First-principles data

Crystal  Space group  Method  Result
LiCaSb  No. 129  r2SCAN+rVV10  mass per unit volume 3.78 g/cm³; decomposition energy ΔEd (compound minus competing phases) 24 meV atom⁻¹; cohesive energy 3.30 eV per atom
Ta3Ru4Ir2B6  P1  r2SCAN  mass per unit volume 13.66 g/cm³; cohesive energy 7.24 eV per atom; density of states at the Fermi level 0.486 per eV per atom
Rh3InPbSe2  R-3m  r2SCAN  formation energy -0.47 eV per atom
ZrAuGa  F-43m  PET-OMAD  (∂P/∂T)_V at 300 K (MLIP) 3.12 MPa/K
K2Mg(TeO3)2  No. 166  r2SCAN  formation energy -1.73 eV per atom
BaGaSnH  P-3m1  r2SCAN with spin-orbit coupling  energy separation between the valence-band maximum and the split-off band in r2SCAN 0.368 eV; VB-edge spin splitting Δv from r2SCAN 0.000 meV; Rashba parameter at the VBM (r2SCAN) 0.00 eV Å; CBM spin splitting (r2SCAN) 0.000 meV; r2SCAN Rashba coefficient αR at the CBM 0.00 eV Å
Sr2Mg2SbAs3  No. 44  r2SCAN+rVV10  mass per unit volume 4.59 g/cm³; decomposition energy ΔEd (compound minus competing phases) 59 meV atom⁻¹; cohesive energy 3.44 eV per atom; density of states at the Fermi level 0.05 per eV per atom
CrB-type SrGe  Cmcm  phonons alone in r2SCAN, at 300 K  mean free path of conduction electrons at 300 K with the r2SCAN meta-GGA 11.6 nm
TlAsO4  No. 82  a calculation of effective masses (r2SCAN on HSE06's structure, without spin-orbit coupling)  effective hole mass mh* along the direction of smallest mass 7.27 mₑ; hole effective mass in the heaviest direction 10.21 mₑ; VB1–VB2 splitting at the VBM 0.38 eV; min[E_CB2(k) − E_CB1(k)] for k near the CBM (r2SCAN) 5.00 eV; minimum splitting between the top two valence bands near the VBM 0.05 eV
RbUO3Cl  No. 11  r2SCAN  average lattice thermal conductivity κL at 300 K without isotope scattering (Boltzmann transport equation, r2SCAN) 1.05 W m-1 K-1; four-phonon contribution to the total scattering rate of heat-carrying phonons at 300 K (BTE, r2SCAN) 22 %
KHgScSe3  Cmcm  r2SCAN  clamped-ion dielectric permittivity ε(∞) 6.63
Zr2AsPo2  No. 166  r2SCAN+rVV10  atomic volume 27.4 Å³/atom